Calculations on the bond scission of adsorbed POF3 that gives PF2O* and F* on iridium (111) with rev-vdW-DF2 yield a P-F distance in the transition state (breaking bond) of 1.81 Å, a magnitude of the transition state's imaginary frequency (rigid slab) of 89 cm-1, a net Bader charge on the adsorbate in the transition state of -0.65 e and a zero-point correction to the forward barrier of -0.03 eV.